compound & symmetry & system & functional & remark & result \\
\hline
Ir9 Sc2 Zr1 & P4/mmm & neutral scandium vacancy (VSc), 24-atom simulation cell & HSE06 & - & DOS near E_F (about ±0.4 eV) 0.604 states/eV per atom \\
N6 Nb1 Ta2 V3 & P-6 & neutral nitrogen vacancy (Vac_N), 36-atom simulation cell & r2SCAN+SOC & - & DOS near E_F (about ±0.4 eV) 0.324 states/eV per atom \\
K1 Se4 Ta1 Tl2 & I-42m & neutral selenium vacancy (VSe), 32-atom simulation cell & PBE0-1/3 & doubtful & calculated largest eigenvalue gap in the neighborhood of the Fermi level 2.166 eV \\
AlB3N4 & P-43m & neutral N interstitial, 32-atom cell, from the pure elements & MACE-MPA-0 (machine-learned potential) & - & defect formation energy 4.03 eV \\
ordered In0.2Al0.8As0.8Sb0.2 & R3m & neutral indium interstitial (In_i), 40-atom simulation cell & HSE06 & - & calculated largest eigenvalue gap in the neighborhood of the Fermi level 0.539 eV; calculated electronic gap between occupied and empty levels 0.000 eV \\
ZnIn2S2Se2 & P1 & Cl substituting for S (site 2 of 2), 1 in 10 & LDA & - & calculated largest eigenvalue gap in the neighborhood of the Fermi level 0.957 eV; calculated electronic gap between occupied and empty levels 0.000 eV \\
Ge2 La1 Pt2 Sc1(10-10) surface & P-3m1 & 15.1 Å thick & r²SCAN & doubtful: it includes the strain energy of another functional's geometry & γ_surf 1.72 J/m2 \\
Cd2Hg3Te5 & Imm2 & (100) surface, 4.6 Å film & r²SCAN & - & calculated band gap 1.83 eV \\
In5 Pd11 & P2/m & neutral palladium vacancy (VPd) (site 6 of 7), supercell size: 32 atoms, chemical potential limit: In-rich & PBEsol & - & defect formation energy 0.61 eV \\
HfTiRh6 & P4/mmm & neutral Ti-on-Hf antisite, 32-atom cell, from the pure elements & HSE06 & doubtful: it includes the strain energy of another functional's geometry & defect formation energy 0.59 eV \\
ordered Sn0.25Si0.25Ge0.5 & Amm2 & silicon-site cobalt (CoSi), substituted fraction x = 1/8 & r²SCAN & - & lattice constant a 4.119 Å; unit-cell parameter b 8.238 Å; cell length c 11.58 Å; average distance from the impurity site to the 4 nearest atoms 2.331 Å; relative change in mean atomic volume -1.198 % \\
C2 Ga1 Sb1 Sc4(11-20) surface & P-6m2 & 8.3 Å thick & HSE06 & - & calculated band gap 0.00 eV \\
ordered AlP0.25As0.5Sb0.25(100) surface & I-42m & 5.7 Å thick & PBEsol & - & VBM depth below vacuum 5.39 eV \\
La6 S8 Y1 & I4/mmm & neutral sulfur vacancy (VS) (5-fold site), 30-atom simulation cell & r²SCAN & - & average nearest-neighbor outward relaxation at the defect site 0.025 Å; maximum atomic displacement in the host lattice 0.044 Å \\
Hf1 Se3 & P21/m & hafnium-site ruthenium (RuHf), substituted fraction x = 1/8 & HSE06 & doubtful: it includes the strain energy of another functional's geometry & substitution energy E_sub 4.39 eV \\
S2 Sc3 & R-3m & - & LDA & - & DOS near E_F (about ±0.2 eV) 0.991 states/eV per atom \\